{"formula": "MgGeP2", "sg": "I-42d", "xc": "DFT-LDA", "mean atomic volume [Å³/atom]": 21}